Simulation summary

## Ge3Si2Sn (P3m1, #156)
PBEsol results
G_VRH: 43.00 GPa
polycrystalline Young's modulus (Hill): 106.4 GPa
C11: 127.4 GPa
C12: 39.89 GPa
C13: 32.28 GPa
C33: 145.3 GPa

## Cd2HgMg2SSe4 (Pm, #6)
LDA results
directionally averaged hole effective mass (harmonic mean): 0.161 m0

## AgFe3Ni2Pt6 (C2/m, #12)
WC results
remark: doubtful: it includes the strain energy of another functional's geometry
excess enthalpy over a mechanical mixture of P4/mmm FePt2Ni and P4/mmm FePt2Ag: 13.78 meV/atom

## CGeSi2 (Cm, #8), Si_C^{0} center (site 3 of 3), 36-atom cell, from the pure elements
SevenNet-l3i5 (machine-learned potential) results
remark: doubtful: it relaxed to a cell whose proportions differ from the given one's by over 8%
defect formation enthalpy ΔHf: 0.47 eV

## ScCu2N2Cl (P-6m2), (11-20) surface, 6.3 Å film
r2SCAN results
DOS near EF (about ±0.2 eV): 0.736 states/eV per atom

## Al2InGaTeSe3 (Cm), sheet, 2 layers
HSE06@PBE results
remark: doubtful
ionization potential: 6.04 eV

## tetragonal lanthanum dicarbide, (001) facet, 13.1 Å film
PBE results
DOS near EF (about ±0.2 eV): 0.347 states/eV per atom

## Ge3Si (P63mc, #186), (10-10) facet, 10.3 Å film, hydrogen-capped
HSE06@PBE results
theoretical minimum direct band gap: 1.433 eV

## NTaZr (P31m, #157)
r2SCAN results
DOS near EF (about ±0.4 eV): 0.407 states/eV per atom

## P2TaV (Imm2, #44), (100) facet, 4.9 Å film
PBE results
theoretical energy band gap: 0.00 eV

## Mg2N6Si3Zn (Cm, #8), (010) facet, 13.8 Å film
MACE-MPA-0 (machine-learned potential) results
E_surf: 1.04 J/m²

## Ca2SiCO6 (R32), Na substituting for Ca, 25% Na
LDA results
theoretical largest spacing between adjacent energy levels near the Fermi level: 3.606 eV
theoretical ε(lowest unoccupied) − ε(highest occupied): 0.000 eV

## BrKO3 (R3m, #160), V_K^{0} center, 45-atom cell
r2SCAN+D4 results
theoretical largest spacing between adjacent energy levels near the Fermi level: 4.505 eV
theoretical ε(lowest unoccupied) − ε(highest occupied): 0.000 eV

## In3Ru (P42/mnm, #136), (001) facet, 3.6 Å film
PBEsol results
E_surf: 1.38 J/m²

## InGaBi2, (001) film, about 15 Å thick
PBE results
lattice parameter along the a axis: 4.857 Å
mean nearest-neighbor separation: 3.044 Å
vertical distance between the top and bottom atoms: 13.50 Å

## BaCaO6PbW (I-4, #82)
r2SCAN results
directionally averaged hole effective mass (harmonic mean): 1.430 m0